Simulation summary

Crystal & Symmetry & Theory & Remark & Net magnetic moment [μB/atom] \\
\hline
BeRh2O4 & Fd-3m & DFT-r2SCAN & - & 0.00 \\
As2CoCu5Se4 & #187 & DFT-r2SCAN & the magnetic order is undecided & 0.22 \\
F4O4TeZn3 & #10 & r2SCAN+rVV10 & - & 0.00 \\
Mn4ScN5 & I4/m & DFT-r2SCAN & - & 0.00 \\
B28LiN28 & #10 & r2SCAN+rVV10 & the magnetic order is undecided & 0.02 \\
AlNO2Sr2 & #62 & DFT-HSE06 & - & 0.00 \\
Ca2MnO6W & #14 & r2SCAN+U & - & 0.00 \\
AgAuLiO4Ta & #13 & DFT-HSE06 & - & 0.00 \\
Fe3Al8 & C2/c & DFT-r2SCAN & - & 0.00 \\
AsCuK2S4 & #82 & DFT-HSE06 & - & 0.00 \\
O11Zr6 & #25 & DFT-r2SCAN & - & 0.00 \\
RbY3In2Se6 & P-1 & r2SCAN+rVV10 & - & 0.00 \\